{"compound": "Cu2O (red copper oxide)", "space_group": "Cmcm, no. 63", "system": "(110) surface plane, slab thickness = 13.1 Å", "method": "HSE06", "surface energy [J/m²]": 0.47}
{"compound": "Zr3Hf3C2N4", "space_group": "P3m1, no. 156", "system": "neutral Zr-site vacancy (site 1 of 3), simulation box of 36 atoms", "method": "vdW-DF3-opt1", "density of states within about 0.4 eV of the Fermi energy [states/eV per atom]": 0.249}
{"compound": "Al2Ga5InN8", "space_group": "C222, no. 21", "method": "r²SCAN+rVV10", "calculated widest DOS gap near the Fermi level E_F [eV]": 2.212, "calculated E_LUMO − E_HOMO [eV]": 2.212}
{"compound": "Ni3IrZr2Si4", "space_group": "P-4m2, no. 115", "method": "HSE12s", "density of states within about 0.4 eV of the Fermi energy [states/eV per atom]": 0.293}
{"compound": "SnTeS4", "space_group": "Pmn2_1, no. 31", "system": "Bi replacing Te, 1-in-4 replacement", "method": "HSE06+D3(BJ)", "remark": "doubtful", "calculated widest DOS gap near the Fermi level E_F [eV]": 0.794, "total magnetic moment per cell [μB]": 1}
{"compound": "Co4W", "space_group": "I4/m, no. 87", "method": "PBEsol", "density of states within about 0.4 eV of the Fermi energy [states/eV per atom]": 1.327, "DOS spin polarization near E_F [%]": -17.74, "largest local spin magnetic moment μ_spin [μB]": 0.883}
{"compound": "GaInSc3N5", "space_group": "R3m, no. 160", "system": "Cd replacing In, 1-in-4 replacement", "method": "r²SCAN+D3(BJ)-ATM+SOC", "calculated widest DOS gap near the Fermi level E_F [eV]": 1.065, "calculated E_LUMO − E_HOMO [eV]": 0.000}
{"compound": "Sc4As2PSe", "space_group": "P4/mmm", "method": "HSE06", "compression modulus [GPa]": 97}
{"compound": "Ni2CoRu", "space_group": "R-3m, no. 166", "system": "(10-10) surface plane, slab thickness = 4.4 Å", "method": "optPBE-vdW", "calculated band-gap energy [eV]": 0.00}
{"compound": "SrGeF6 (strontium hexafluorogermanate)", "space_group": "R-3m, no. 166", "system": "(11-20) surface plane, slab thickness = 7.1 Å", "method": "HSE06", "CBM depth below vacuum [eV]": 2.70}
{"compound": "Ni2SrSi2N", "space_group": "I4/mmm, no. 139", "system": "(100) surface plane, slab thickness = 3.8 Å", "method": "r2SCAN", "workfunction [eV]": 3.67}
{"compound": "V2W", "space_group": "P63/mmc", "system": "neutral V vacancy (site 1 of 2), 36-atom cell, V-rich", "method": "HSE06", "remark": "doubtful: it includes the strain energy of another functional's geometry", "formation energy E_f [eV]": 2.48}